DFT results

Compound	Symmetry	System	Method	Remark	Result
MoPt2	Immm	relaxed using the r2SCAN functional, a the shortest axis and c the longest	r2SCAN + spin-orbit coupling	the lattice has imaginary phonons at 295 K in one or more functionals	vF (Fermi-surface average) 5.87 ×10⁵ m/s
β-Si3N4	P6_3/m	arsenic-on-nitrogen substitution, N(6h) site, q = 0, As relaxed off-center, defect concentration 1×10²⁰ cm⁻³	HSE06 (partly with r2SCAN force constants) + T-matrix and Boltzmann transport	the same calculation in r2SCAN missed its lab check; this method makes the pure crystal's conductivity far too high	average inverse relaxation time for phonon-defect scattering at 2 THz (mass term only) 0.80 ns⁻¹; average inverse relaxation time for phonon-defect scattering at 3 THz (mass term only) 11 ns⁻¹; average inverse relaxation time for phonon-defect scattering at 4 THz (mass term only) 77 ns⁻¹; average inverse relaxation time for phonon-defect scattering at 6 THz (mass term only) 110 ns⁻¹; average inverse relaxation time for phonon-defect scattering at 8 THz (mass term only) 73 ns⁻¹; average inverse relaxation time for phonon-defect scattering at 12 THz (mass term only) 58 ns⁻¹
neutral Rb atom interacting with a neutral Sb atom in vacuum	-	lowest potential curve found, separated-atom asymptote set to zero	scalar-relativistic Hartree-Fock	not checked against measurements	potential energy of interaction with the atoms 0.3 Å apart 11092.3 eV; potential energy of interaction with the atoms 0.35 Å apart 7603.4 eV; potential energy of interaction with the atoms 0.4 Å apart 5295.9 eV; potential energy of interaction with the atoms 0.45 Å apart 3753.2 eV; potential energy of interaction with the atoms 0.5 Å apart 2752.0 eV; potential energy of interaction with the atoms 0.6 Å apart 1593.6 eV
aqueous cleavage of the Zn-O bond of Zn(OH)(H2O)2-OZn(OH)(H2O)2 (a cluster model of an oxide of In, Ga, Zn or Sn, such as IGZO or ITO) by HO2⁻ (keeping its O-O bond)	-	3 additional explicit waters, etchant concentration 1 mol/L, via initial coordination of the entering group to the metal	ωB97M-V/SMD//B3LYP-D4	this method missed its lab check; the change with temperature is unreliable; the metal has fewer neighbors than in many solids, so may react far more easily than its film; the metal may hold too few waters; ωB97M-V's barriers on metals are below measured ones; forms with a further bridge, which can be much lower, were left out	maximum Gibbs energy rise from the reactants or any minimum to a later transition state at 80 °C 23.6 kJ mol⁻¹; log10 k (Eyring, per bond, k in s⁻¹, 80 °C, 1 M etchant) 9.4